## aluminum arsenide AlAs, interstitial silicon atom (Si(i))
DD-RSH-CAM results
Si–Al nearest-neighbour bond length for charge +2: 2.62 Å
Si–Al nearest-neighbour bond length for charge +1: 2.50 Å
Si–Al nearest-neighbour bond length for charge 0: 2.30 Å
Si–Al nearest-neighbour bond length for charge -1: 2.31 Å
Si–As nearest-neighbour bond length for charge -2: 2.29 Å